We ran r²SCAN on ZrO$_2$ (polar orthorhombic Pca2₁) doped with Ni on 6.25% of the cation sublattice and charge-balanced by vacancies on 3.12% of O sites (zero stress, single Zr$_{30}$Ni$_2$O$_{62}$ SQS, homogeneous polarization switching via the tetragonal phase) (remark: not checked against measurements) and found that its energy barrier to polarisation reversal, ΔE$_b$ is 22.4 meV per formula unit, its end-point energy difference of the switching path (final minus initial) at fixed dopant arrangement is 2.7 meV per formula unit and its P$_{sp}$ (half the switching charge along c) is 42.7 μC cm⁻². When wurtzite ZnO with Mg on 50% of the cation sites, with the dopants filling whole columns along c (stress-free, Zn24Mg24O48 cell, lowest unconstrained path found for polarization reversal in 48 formula units) is calculated with GGA-PBEsol (remark: not checked against measurements; its saddle is one of uniform reversal), the energy barrier to polarisation reversal, ΔE$_b$ is 41.8 meV per formula unit.